First-principles data

Q: What does r2SCAN+rVV10 give for a loss peak (mostly the O-H stretch of weakly hydrogen-bonded OH bonded to Si; the lower in wavenumber of 2 such) in the infrared difference spectrum (after less before, reacting groups only, field normal to the surface, 20 cm-1 line width) of the step O-H* + O-HfBr3* → (O)2HfBr2* + HBr (earlier: HfBr4 binds at O-H and loses Br as HBr) on amorphous SiO2 with 4.1 OH per nm² (1.5 nm² cell) (remark: not checked against measurements; one small patch, and a learned potential made the glass; the product may have lower forms)?
A: The infrared intensity lost (per cell, as that of one line of the same height) is 150 km/mol.

Task: estimate the r2SCAN+rVV10 result for a loss peak (mostly the N-H stretch of hydrogen-bonded NH bonded to two Si) in the infrared difference spectrum (after less before, reacting groups only, field normal to the surface, 20 cm-1 line width) of the step O-H* + Hf(NMe2)4 → O-Hf(NMe2)3* + HNMe2 on β-Si3N4(0001) with 6.0 OH/nm² and 6.0 NH/nm² (slab model with a cell area of 1.5 nm²) (remark: not checked against measurements; the product may have lower forms).
Answer: infrared intensity lost (per cell, as that of one line of the same height) 9.9 km/mol

Q: What does r2SCAN+rVV10 give for a loss peak (mostly the antisymmetric N-C stretch of CH2 bonded to C and N) in the infrared difference spectrum (after less before, reacting groups only, field normal to the surface, 20 cm-1 line width) of the step O-SiH2(NEt2)* + H2O → O-SiH2(OH)* + HNEt2 (earlier: SiH2(NEt2)2 binds at O-H and loses NEt2 as HNEt2) on a-InGaZnO4 surface at a coverage of 6.9 OH/nm² (slab model with a cell area of 1.2 nm²) (remark: not checked against measurements; one small patch, and a learned potential made the glass; the product may have lower forms)?
A: The infrared intensity lost (per cell, as that of one line of the same height) is 16 km/mol.